crystal; space group; system; expt.; method; remark; result
barium telluride; Immm, #71; -; BaTe (NaCl type (B1), Fm-3m): formation enthalpy -266 kJ/mol (298 K); r2SCAN+rVV10; -; formation energy -2.0 eV per atom
Bi2SO5; P2/c, #13; -; -; r2SCAN+rVV10; -; "density 7.96 g/cm³; energy above competing phases 9 meV/atom; cohesive energy 4.27 eV/atom"
RuV2O7; Cmcm, #63; -; -; r2SCAN+rVV10; -; calculated least direct gap 0.68 eV
LiScCr2Si2; P4mm, #99; -; -; r2SCAN; -; "largest atomic moment 2.84 μB; magnetisation 0.00 T; size of the spin polarisation at Fermi level 0.00 %; lead of parallel spins over the best other order -239 meV per magnetic atom"
silicon pyrophosphate; C2/c, #15; -; -; r2SCAN; -; formation energy -2.5 eV per atom
La3CoC3; P4/mmm, #123; -; -; PBEsol; -; magnetic moment 0.0 μB per atom
SnGeSiS6; P-1, #2; -; -; r2SCAN+rVV10; -; calculated least direct gap 1.60 eV
Cu2ZrO4; Imma, #74; -; -; r2SCAN; -; "density 5.79 g/cm³; energy above competing phases 220 meV/atom; cohesive energy 5.37 eV/atom; states at Fermi level 0.16 per eV per atom"
Tl2Ba2GeSe5; P2_1, #4; -; -; r2SCAN; -; "density 5.93 g/cm³; energy above competing phases 10 meV/atom; cohesive energy 3.72 eV/atom"
FrNdHgPoTe2; Cmcm, #63; -; -; r2SCAN+rVV10; 4f moments left out; magnetic moment 0.0 μB per atom
Cd2Ga3P3Se2; P-42m; -; -; r2SCAN+rVV10; -; volume 23 Å³ per atom
W3Sn2; Cmcm; no spin; -; r2SCAN; -; formation energy 0.1 eV per atom
MgGa2SiO6; Aem2, #39; -; -; r2SCAN; -; magnetic moment 0.0 μB per atom
Pd3AgAuZn4Al; P4mm, #99; -; -; r2SCAN+rVV10; -; "shear modulus 31 GPa; Young's modulus 86 GPa"
NbWS5; Pm, #6; -; -; r2SCAN+rVV10; -; volume 19 Å³ per atom
MoFeSi; P-62m, #189; -; -; r2SCAN; -; magnetic moment 0.9 μB per atom
thulium monotelluride; P6_3/mmc, #194; -; -; r2SCAN; -; "shear modulus 40.6 GPa; Young's modulus 102 GPa"
RbNiO2; P-1, #2; -; -; r2SCAN; -; bulk modulus 56 GPa
HfNbNi2; Pm, #6; -; -; r2SCAN; -; formation energy -0.3 eV per atom
Th14Hf7TiO44; P1; -; -; HSE06; -; calculated band gap 5.1 eV
LiNbFe2P2; P4/nmm, #129; -; -; r2SCAN; -; calculated band gap 0.0 eV
SnMoN2; P-3m1, #164; -; -; r2SCAN+rVV10; -; volume 13 Å³ per atom
La2Fe3O7; P2_1, #4; -; -; r2SCAN; -; bulk modulus 108 GPa
CrNb6O4; P4/mmm; -; -; PBEsol; -; volume 13 Å³ per atom
BiRuO5; P1, #1; -; -; r2SCAN+rVV10; -; volume 12 Å³ per atom
NaMnNbO3; P3m1, #156; -; -; r2SCAN+U; -; "magnetisation with spins free to turn 0.00 T; net moment per magnetic atom with spins free to turn 0.00 μB"
ZrTi2Nb; P-3m1, #164; -; -; r2SCAN; -; "density 6.06 g/cm³; energy above competing phases 36 meV/atom; cohesive energy 5.34 eV/atom; states at Fermi level 0.98 per eV per atom"
Cu2Ni2Fe5O12; C2/m, #12; -; -; r2SCAN; -; "density 5.54 g/cm³; energy above competing phases 31 meV/atom; cohesive energy 4.92 eV/atom"
Na2ZnBe2O4; Cm, #8; -; -; r2SCAN; -; volume 12 Å³ per atom
NiCr2GeO6; R3; -; -; r2SCAN; -; calculated least direct gap 2.65 eV
Ba2BeO3; P-1, #2; -; -; r2SCAN; -; magnetic moment 0.0 μB per atom
2H α-indium(III) selenide; -; -; In2Se3 (α): band gap 1.2 eV; r2SCANh; -; calculated band gap 1.5 eV